Computed values

With rev-vdW-DF2, we obtain for the band of the Si-O stretch of OH bonded to Si (the lower in wavenumber of 2 such; one mode per cell) at the reacting site before the step O-SiHCl2* + H2O → O-SiHCl(OH)* + HCl (earlier: SiHCl3 binds at O-H and loses Cl as HCl) on a-SiO2 with 4.1 surface OH sites per nm² (1.5 nm² per periodic cell) (remark: one small patch, and a learned potential made the glass) an average bond length for the stretching mode of 1.639 angstrom.